Calculated properties

Y2Pd2In(100) surface [P4/mbm, #127], 3.8 Å film by MS-B86bl => electron work function 3.1 eV
chromium diphosphide (CrP2), (100)-oriented film, about 7 Å thick, with Mo for the outermost Cr by GGA-PBEsol => calculated band gap Eg 0.0 eV
Ti2MoAl2 [P-1] by MS2 => density of states within about 0.4 eV of the Fermi energy 0.703 states/eV per atom
tristrontium dibismuthide (Sr3Bi2) [R-3c, #167], neutral Xe in an interstitial position, 30-atom cell, Bi-rich by r2SCAN+rVV10 (remark: doubtful: it includes the strain energy of another functional's geometry) => formation enthalpy 1.3 eV